formula & system & theory & remark & result \\
\hline
amorphous InGaZnO$_{4}$ & O atom (bonded to 2 In and 3 Zn; to 1 In and 3 Zn without the defect; 3.28 Å from the defect) at interstitial H (charge -1; as a hydroxyl; nearest metals Zn at 2.4 Å, Zn at 2.5 Å, Ga at 2.5 Å, Ga at 2.5 Å and In at 2.8 Å) & r2SCAN & such values missed their lab check; a learned potential made the glass; metals trap two of the electrons, and in HSE06 such forms are almost never as stable as charge +1 & quadrupole coupling C_Q of ¹⁷O 2.78 MHz; field-gradient asymmetry η 0.54 \\
amorphous Ga$_{2}$O$_{3}$ & O atom (bonded to 3 Ga; 2.92 Å from the defect) at an O vacancy (charge 0; the missing O was bonded to 3 Ga; nearest metals Ga at 1.2 Å, Ga at 1.9 Å, Ga at 2.5 Å, Ga at 3.3 Å and Ga at 3.4 Å) & LAK on r2SCAN geometries & such values missed their lab check; a learned potential made the glass; includes a lasting rearrangement of the glass & quadrupole coupling C_Q of ¹⁷O 5.16 MHz \\
amorphous In$_{2}$O$_{3}$ & O atom (bonded to 3 In; 2.79 Å from the defect) at an O vacancy holding two H (charge +2; as one H on metal and a hydroxyl; the missing O was bonded to 4 In; nearest metals In at 2.0 Å, In at 2.3 Å, In at 2.4 Å, In at 3.0 Å and In at 3.7 Å) & r2SCAN & such values missed their lab check; a learned potential made the glass & quadrupole coupling C_Q of ¹⁷O 5.49 MHz; field-gradient asymmetry η 0.61 \\
a-InGaZnO (In:Ga:Zn = 2:1:1) & O atom (bonded to 2 In, 1 Ga and 1 Zn; 2.55 Å from the defect) at an O vacancy holding two H (charge +2; as one H on metal and a hydroxyl; the missing O was bonded to 2 Ga and 1 Zn; nearest metals Ga at 1.8 Å, Ga at 1.9 Å, Zn at 2.1 Å, Ga at 2.5 Å and Ga at 3.7 Å) & LAK on r2SCAN geometries & such values missed their lab check; a learned potential made the glass & quadrupole coupling C_Q of ¹⁷O 3.87 MHz \\
a-InGaZnO (In:Ga:Zn = 3:1:2) & O atom (bonded to 2 In, 1 Ga and 1 Zn; to 1 In, 1 Ga and 1 Zn without the defect; 2.36 Å from the defect) at interstitial H (charge +1; as a hydroxyl; nearest metals Zn at 2.5 Å, Ga at 2.5 Å, In at 2.6 Å, In at 2.8 Å and In at 2.9 Å) & LAK on r2SCAN geometries & such values missed their lab check; a learned potential made the glass & quadrupole coupling C_Q of ¹⁷O 2.46 MHz \\
a-InGaZnO (In:Ga:Zn = 4:2:3) & O atom (bonded to 2 In, 1 Ga and 1 Zn; to 2 In and 1 Zn without the defect; 3.08 Å from the defect) at an O vacancy (charge +2; the missing O was bonded to 4 In; nearest metals In at 2.3 Å, In at 2.3 Å, In at 2.6 Å, In at 2.6 Å and In at 3.3 Å) & LAK on r2SCAN geometries & such values missed their lab check; a learned potential made the glass & quadrupole coupling C_Q of ¹⁷O -1.81 MHz \\
amorphous ternary oxide containing gallium and zinc in a mole ratio of 2 to 1 & O atom (bonded to 1 Ga and 3 Zn; 3.45 Å from the defect) at an O vacancy holding one H (charge -1; as H on metal; the missing O was bonded to 2 Ga and 2 Zn; nearest metals Ga at 1.1 Å, Ga at 1.7 Å, Zn at 2.5 Å, Ga at 3.2 Å and Zn at 3.4 Å) & HSE06 on r2SCAN geometries & such values missed their lab check; a learned potential made the glass; metals trap two of the electrons, and in HSE06 such forms are almost never as stable as charge +1; includes a lasting rearrangement of the glass; the sign means little, as η is near 1 & quadrupole coupling C_Q of ¹⁷O 3.79 MHz \\
a-InGaZnO (In:Ga:Zn = 4:1:1) & O atom (bonded to 3 In and 1 Ga; 2.71 Å from the defect) at an O vacancy holding two H (charge +2; as one H on metal and a hydroxyl; the missing O was bonded to 2 In, 1 Ga and 1 Zn; nearest metals In at 1.6 Å, Ga at 2.4 Å, In at 2.5 Å, Zn at 2.8 Å and In at 3.7 Å) & HSE06 on r2SCAN geometries & such values missed their lab check; a learned potential made the glass & quadrupole coupling C_Q of ¹⁷O 2.64 MHz \\
amorphous In-Zn oxide (In:Zn = 1:2) & O atom (bonded to 1 In and 3 Zn; to 1 In and 2 Zn without the defect; 3.61 Å from the defect) at an O vacancy holding two H (charge 0; as two H on metals; the missing O was bonded to 4 In; nearest metals In at 2.3 Å, In at 2.6 Å, In at 2.6 Å, In at 2.8 Å and Zn at 3.0 Å) & HSE06 on r2SCAN geometries & such values missed their lab check; a learned potential made the glass & quadrupole coupling C_Q of ¹⁷O -1.33 MHz \\
amorphous ternary oxide containing indium and gallium in a mole ratio of 1 to 1 & O atom (bonded to 4 In at 2.10 to 2.25 Å), pristine structure from quench run 1 & LAK on r2SCAN geometries & such values missed their lab check; a learned potential made the glass & quadrupole coupling C_Q of ¹⁷O -1.82 MHz \\
a-InGaZnO (In:Ga:Zn = 3:1:1) & O atom (bonded to 2 In, 1 Ga and 1 Zn at 1.95 to 2.35 Å), pristine structure from quench run 2 & r2SCAN with semicore states & such values missed their lab check; a learned potential made the glass; the sign means little, as η is near 1 & quadrupole coupling C_Q of ¹⁷O -1.96 MHz \\
amorphous ternary oxide containing indium and zinc in a mole ratio of 1 to 3 & O atom (bonded to 2 In and 2 Zn at 2.07 to 2.29 Å), pristine structure from quench run 3 & r2SCAN & such values missed their lab check; a learned potential made the glass & quadrupole coupling C_Q of ¹⁷O -2.34 MHz; field-gradient asymmetry η 0.40 \\
amorphous In-Ga-Zn oxide (In:Ga:Zn = 5:1:6) & O atom (bonded to 2 In and 1 Ga at 1.85 to 2.26 Å), defect-free, quenched sample 3 & r2SCAN & such values missed their lab check; a learned potential made the glass & quadrupole coupling C_Q of ¹⁷O -4.91 MHz; field-gradient asymmetry η 0.84 \\
amorphous ternary oxide containing indium and zinc in a mole ratio of 5 to 1 & O atom (bonded to 3 In and 1 Zn at 2.15 to 2.39 Å), pristine structure from quench run 2 & r2SCAN with semicore states & such values missed their lab check; a learned potential made the glass & quadrupole coupling C_Q of ¹⁷O 1.69 MHz \\
amorphous Ga-Zn oxide (Ga:Zn = 1:1) & O atom (bonded to 1 Ga and 2 Zn; 3.09 Å from the defect) at interstitial H (charge -1; as H on metal; nearest metals Zn at 1.7 Å, Zn at 1.9 Å, Ga at 2.4 Å, Ga at 3.2 Å and Zn at 3.3 Å) & HSE06 on r2SCAN geometries & such values missed their lab check; a learned potential made the glass; usually not the lowest form at this charge & quadrupole coupling C_Q of ¹⁷O -3.43 MHz \\
a-InGaZnO (In:Ga:Zn = 5:1:3) & O atom (bonded to 1 In, 1 Ga and 1 Zn; to 1 In, 1 Ga and 2 Zn without the defect; 2.99 Å from the defect) at interstitial H (charge -1; as a hydroxyl; nearest metals Zn at 2.4 Å, Zn at 2.5 Å, In at 2.5 Å, In at 2.9 Å and In at 3.3 Å) & LAK on r2SCAN geometries & such values missed their lab check; a learned potential made the glass; it may ionize in a larger cell; metals trap two of the electrons, and in HSE06 such forms are almost never as stable as charge +1; includes a lasting rearrangement of the glass & quadrupole coupling C_Q of ¹⁷O 5.48 MHz \\